Formula	Symmetry	Case	Method	Surface energy σ [J/m²]
LaYNi4Sn2	P-6m2	(11-20) slab, 8.7 Å film	DFT (r2SCAN)	1.32
V2GaC	R-3m	(11-20) slab, 7.3 Å film	PET-MAD-S 1.6 (machine-learned potential)	2.73